Computed values

InAlN2 (110) surface in No. 122, 6.6 Å film by PET-OMAD-S (machine-learned potential) -> E_surf 1.85 J m-2
Y2O3 (0001) surface in No. 167, 10.1 Å film by PW91 (remark: doubtful: it includes the strain energy of another functional's geometry) -> E_surf 1.38 J m-2; vs expt.: Y2O3 (cubic, Ia-3): mean surface energy 1.66 J/m² (surface enthalpy)
GaSn (10-10) surface in No. 194, 3.8 Å film by PBE -> E_surf 0.46 J m-2
w-BN in P63mc, (11-20) surface, 12.8 Å film by PBE -> E_surf 2.18 J m-2
CoCu4 (100) surface in No. 12, 3.7 Å film by PET-OMat-S (machine-learned potential) -> E_surf 1.78 J m-2
MoSiO4 (100) surface in No. 65, 9.5 Å film by PBEsol -> E_surf 1.59 J m-2
A-La2O3 (0001) surface, 18.6 Å film by r²SCAN+D3(BJ)-ATM -> E_surf 0.94 J m-2
CuAu-type NiPt (110) surface, 5.8 Å film by PBE -> E_surf 2.04 J m-2
GaAlSb2 (11-20) surface in No. 160, 8.8 Å film by LDA -> E_surf 0.68 J m-2
TiNbN2 (11-20) surface in No. 187, 7.3 Å film by PBE -> E_surf 2.49 J m-2
TiGaSb (100) surface in No. 43, 5.3 Å film by rev-vdW-DF2 (remark: doubtful: it includes the strain energy of another functional's geometry) -> E_surf 0.79 J m-2
Mg4ZnO5 (100) surface in No. 12, 12.9 Å film by rigid-ion Morse (force field) -> E_surf 2.87 J m-2